| Crystal | Symmetry | Theory | Calculated electronic band gap [eV] |
|---|---|---|---|
| AuSbS2 | #15 | r²SCAN | 1.57 |